1. h-boron nitride (space group P6_3/mmc, hexagonal), Li interstitial defect (Li_{i}): HSE06 shortest Li–N bond length, q = +1 2.22 Å, shortest Li–B bond length, q = 0 2.09 Å
2. wurtzite AlN (space group P63mc), interstitial Li: r2SCAN (remark: this charge state isn't settled) shortest Li–N bond length, q = 0 1.83 Å